vacancy-ordered double perovskite Cl₆Rb₂W(111) surface (t_film = 17.0 Å) was studied in GGA-PBEsol, where its mean density of states in a window of roughly ±0.2 eV centred on E_F equals 1.195 states/eV per atom.
Within GGA-PBE, Mo₂Ni₂W(100) surface (C2/m, No. 12) (t_film = 15.9 Å) is found to have a mean density of states in a window of roughly ±0.2 eV centred on E_F of 0.871 states/eV per atom.
CN₂Ta₃(010) surface (Ama2, No. 40) (t_film = 4.5 Å) was studied in GGA-PBEsol, where its mean density of states in a window of roughly ±0.2 eV centred on E_F equals 0.828 states/eV per atom.
Within LDA, AgCuO₂(010) surface (C2/m, No. 12) (t_film = 4.2 Å) is found to have a mean density of states in a window of roughly ±0.2 eV centred on E_F of 1.145 states/eV per atom.
The (11-20) surface of InAlCO (P3m1) (6.8 Å film) was studied in GGA-PBEsol (remark: doubtful), where its mean density of states in a window of roughly ±0.2 eV centred on E_F equals 0.129 states/eV per atom.
LuYNi2In (Amm2) was studied in GGA-PBEsol, where its mean density of states in a window of roughly ±0.2 eV centred on E_F equals 0.550 states/eV per atom.
Within vdW-DF, a free-standing 2D crystal of alpha-AgF₂ (Pbca, No. 61) (N = 2 layers) is found to have a mean density of states in a window of roughly ±0.2 eV centred on E_F of 0.703 states/eV per atom.
Within WC, AlAs₃BIn (P3m1, No. 156) is found to have a mean density of states in a window of roughly ±0.2 eV centred on E_F of 0.048 states/eV per atom.
Within r²SCAN, CuSn₄(010) surface (Ccce, No. 68) (t_film = 6.0 Å) is found to have a mean density of states in a window of roughly ±0.2 eV centred on E_F of 0.494 states/eV per atom.
Within GGA-PBE, HfNi₂Si₂ (I4/mmm, No. 139) is found to have a mean density of states in a window of roughly ±0.2 eV centred on E_F of 0.518 states/eV per atom.
A thin (001)-oriented layer of NiZr (ca. 8 Å thick, outermost nickel exchanged for platinum) was studied in r²SCAN, where its mean density of states in a window of roughly ±0.2 eV centred on E_F equals 0.824 states/eV per atom.
Within GGA-PBEsol, orthorhombic Ni₂Si(100) surface (t_film = 7.4 Å) is found to have a mean density of states in a window of roughly ±0.2 eV centred on E_F of 0.639 states/eV per atom.
CNNbTi(112̄0) surface (R3m, No. 160) (t_film = 9.2 Å) was studied in GGA-PBEsol (remark: doubtful), where its mean density of states in a window of roughly ±0.2 eV centred on E_F equals 0.326 states/eV per atom.
The (100) surface of RuPt (Pmn21) (5.4 Å film) was studied in r²SCAN, where its mean density of states in a window of roughly ±0.2 eV centred on E_F equals 1.410 states/eV per atom.
Within GGA-PBE, the (11-20) surface of HfWC (P3m1) (7.7 Å film) is found to have a mean density of states in a window of roughly ±0.2 eV centred on E_F of 0.697 states/eV per atom.
Within LDA, CoMn (P6̄m2, No. 187) is found to have a mean density of states in a window of roughly ±0.2 eV centred on E_F of 1.286 states/eV per atom and a mean Fermi speed of 3.225 10⁵ m/s.
Within LDA, Ni (Fm3̄m, No. 225) is found to have a mean density of states in a window of roughly ±0.2 eV centred on E_F of 1.652 states/eV per atom, a mean Fermi speed of 2.843 10⁵ m/s, a spin polarization P close to the Fermi level of -78.62 % and a highest spin magnetic moment among all atomic sites of 0.601 μB. In the lab, it shows an ordered moment of 0.6 μB (fcc, for Ni, 0 K, neutron diffraction).
Within LDA, the (001) surface of Ta3Ge2Si4 (C222) (19.9 Å film) is found to have a mean density of states in a window of roughly ±0.2 eV centred on E_F of 0.533 states/eV per atom.
Within GGA-PBE, Al₆MoTi (C2/m, No. 12) is found to have a mean density of states in a window of roughly ±0.2 eV centred on E_F of 0.260 states/eV per atom.
A (001) film of TiGe2 (about 11 Å thick) was studied in GGA-PBEsol, where its mean density of states in a window of roughly ±0.2 eV centred on E_F equals 0.714 states/eV per atom.
rutile O₂V(100) surface (t_film = 11.3 Å) was studied in WC, where its mean density of states in a window of roughly ±0.2 eV centred on E_F equals 0.460 states/eV per atom, its spin polarization P close to the Fermi level equals 83.86 % and its highest spin magnetic moment among all atomic sites equals 1.229 μB.
The (101) surface of ZnIn2 (I4/mcm) (8.6 Å film) was studied in GGA-PBE, where its mean density of states in a window of roughly ±0.2 eV centred on E_F equals 0.473 states/eV per atom.
Within GGA-PBE, WC-type NNb(112̄0) surface (t_film = 5.9 Å) is found to have a mean density of states in a window of roughly ±0.2 eV centred on E_F of 0.618 states/eV per atom.
Within GGA-PBE, Ti (Fm-3m) is found to have a mean density of states in a window of roughly ±0.2 eV centred on E_F of 1.637 states/eV per atom and a mean Fermi speed of 3.567 10⁵ m/s.